{"formula": "clean W(110) single-crystal surface", "case": "ordered monolayer of the phosphonic acid C10H6F17O3P (R-PO(OH)2 → RPO3H* + ½ H2, R = 1H,1H,2H,2H-perfluorodecyl), 2.36 molecules/nm², 1 per cell", "xc": "rev-vdW-DF2", "remark": "this kind of calculation missed its lab check; such tilts were far too large", "θ_tilt of the chains (vs surface normal) [°]": 54}
{"formula": "the reaction N2H4* → NH2NH* + H* on Cu(111)", "xc": "rev-vdW-DF2", "remark": "not checked against measurements", "reaction energy with each species adsorbed separately [eV]": 0.06}
{"formula": "alpha-cristobalite SiO2(101) bearing 4.9 × 10¹⁴ F atoms/cm², after subsequent adsorption of 4.9 × 10¹⁴ HF molecules/cm²", "case": "removal of one surface atom as SiF4(g), lateral cell area of 1.63 nm²", "xc": "RPBE//r²SCAN+rVV10", "remark": "not checked against measurements; a rebuilt layer, which a real surface needn't reach; an upper bound", "lowest-energy removal cost among the sites examined, any ligands taken off the surface [eV]": 1.10}
{"formula": "tungsten monocarbide", "sg": "P-6m2", "case": "freestanding 1.75 nm (11-20) film, 12 ML thick", "xc": "r2SCAN", "remark": "not checked against measurements; magnetic here, unlike the bulk, perhaps spuriously", "energy per atom relative to the bulk crystal at 0 K [eV per atom]": 0.298, "(E − E_bulk)/A at 0 K (A the nominal surface area) [J/m²]": 4.00}